formula, symmetry, case, functional, remark, "layer-resolved ballistic conductance fraction (layer 12 from the top, Si plane) [%]"
cobalt monosilicide, P213, "unsupported 0.76-nm-thick nanosheet with (111) faces, made, 12 atomic layers, inequivalent faces, top face Co-terminated and cut 0.71 Å above the next Si layer, ordered O overlayer of 3 atoms/nm² on the top face, T = 300 K, transport along [10-1], projected onto atomic spheres", r2SCAN, "magnetic here, unlike the bulk, perhaps spuriously; functionals differ widely on its moments; very sensitive to the Fermi level", 3.2